{"formula": "ordered W0.75Mo0.25O3", "sg": "P4/mmm, #123", "case": "+2.4% biaxial strain in the (110) plane", "xc": "DFT (PBEsol)", "V/N [Å³ per atom]": 14.2}
{"formula": "As1 F5", "sg": "I4/m, #87", "case": "+1.6% biaxial strain in the (001) plane", "xc": "PBE+D3(BJ)", "theoretical lowest direct bandgap [eV]": 3.776}
{"formula": "Ta5Cr3Al2C6", "sg": "P3m1", "case": "+3% biaxial strain in the (0001) plane, other dimensions held", "xc": "DFT (PBE)", "remark": "doubtful", "magnetization M [μB per atom]": 0.34}
{"formula": "Br3 Cl3 Cs2 Ge2", "sg": "P-4m2, #115", "xc": "PET-OMAD-S (machine-learned potential)", "V/N [Å³ per atom]": 30.6}
{"formula": "CdZn3S3Te", "sg": "P3m1", "xc": "r2SCAN meta-GGA", "remark": "without LO-TO splitting", "highest optical phonon frequency at Γ [1/cm]": 336}
{"formula": "CdPdO2", "sg": "P4/mmm", "xc": "DFT (PBE)", "density of states within about 0.2 eV of the Fermi energy [states/eV per atom]": 0.426, "⟨vF⟩ [10⁵ m/s]": 3.489, "Voigt–Reuss–Hill shear modulus [GPa]": 25.93, "Young's modulus E in the Hill approximation [GPa]": 72.74, "elastic constant C11 [GPa]": 266.4, "elastic constant C12 [GPa]": 174.5}
{"formula": "Cr1 Fe8 O16 Zn3", "sg": "C222, #21", "xc": "r2SCAN meta-GGA", "theoretical Eg sampled on the k-grid (possibly larger than the full-zone gap, set to 0 when less than 0.1 eV) [eV]": 0.00}
{"formula": "MoAsBr", "sg": "R3m", "case": "at 1 GPa", "xc": "PBE+D3(BJ)", "a [angstrom]": 3.248, "c lattice constant [angstrom]": 19.11, "density [g/cm3]": 7.155, "⟨dNN⟩ [angstrom]": 2.560, "shortest center-to-vertex distance in the Br coordination polyhedron [angstrom]": 2.585, "longest Br bond length in the first coordination shell [angstrom]": 2.585}
{"formula": "O5 Ti1 W1", "sg": "Pmm2, #25", "case": "+1.6% uniaxial strain along [010]", "xc": "PET-OMAD-S (machine-learned potential)", "V/N [Å³ per atom]": 13.1}
{"formula": "HfWO5", "sg": "Pm", "case": "-1.5% biaxial strain in the (100) plane", "xc": "CHGNet 0.3.0 (machine-learned potential)", "energy relative to the unstrained structure [meV per atom]": 4.551, "mean in-plane stress σ∥ (positive = tensile) [GPa]": -3.387}
{"formula": "Li2 Nb1 O7 Sr1 Ta1", "sg": "Cmmm, #65", "xc": "DFT (PBE)", "remark": "doubtful: it includes the strain energy of another functional's geometry", "ΔEf [eV/atom]": -2.74}
{"formula": "C6 Si5 Sn1", "sg": "P3m1, #156", "xc": "r2SCAN+rVV10", "theoretical band gap [eV]": 1.00}